Computed values

According to rev-vdW-DF2, HfS3SeSn in No. 8 (+2% biaxial strain in the (001) plane) has a strain energy per atom of 5.048 meV per atom and a ⟨σ∥⟩ (tension positive) of 1.627 GPa. According to bond-order (force field), zinc-blende ZnTe (+1% biaxial strain in the (001) plane) has a strain energy per atom of 1.097 meV per atom and a ⟨σ∥⟩ (tension positive) of 0.627 GPa. At the LDA level, Na2CaSnO4 in C2/m (+1.6% biaxial strain in the (010) plane, other dimensions held) (remark: doubtful: it includes the strain energy of another functional's geometry) shows a strain energy per atom of 12.20 meV per atom. At the PET-OMAD-S (machine-learned potential) level, HfTi3Si3Ge in Pm (+1.6% biaxial strain in the (010) plane, other dimensions held) shows a strain energy per atom of 7.541 meV per atom and a ⟨σ∥⟩ (tension positive) of 4.753 GPa. According to GGA-PBE, ordered In0.5Ga0.5P0.5As0.5 in No. 160 (-0.5% biaxial strain in the (0001) plane) has a strain energy per atom of 0.578 meV per atom and a ⟨σ∥⟩ (tension positive) of -0.674 GPa. At the PET-MAD-S 1.6+D3(BJ) (machine-learned potential) level, BrPZn2 in No. 160 (+1% biaxial strain in the (0001) plane) shows a strain energy per atom of 1.870 meV per atom and a ⟨σ∥⟩ (tension positive) of 1.315 GPa. According to LDA, lead(II) bromide in No. 64 (+1% biaxial strain in the (001) plane, other dimensions held) has a strain energy per atom of 0.955 meV per atom and a ⟨σ∥⟩ (tension positive) of 0.450 GPa. At the GGA-PBEsol level, ordered PbZr0.5Ti0.5O3 in No. 25 (+1.5% biaxial strain in the (010) plane) shows a strain energy per atom of 3.128 meV per atom and a ⟨σ∥⟩ (tension positive) of 2.657 GPa.